Calculated properties

Crystal, System, Functional, Distance between the film's outermost nuclei other than H [Å], Shortest distance between two atoms other than H [Å]
(110)-oriented zinc-blende GeSi surface, 4.0 Å thick hydrogen-passivated film, GGA-PBE, 1.920, 2.397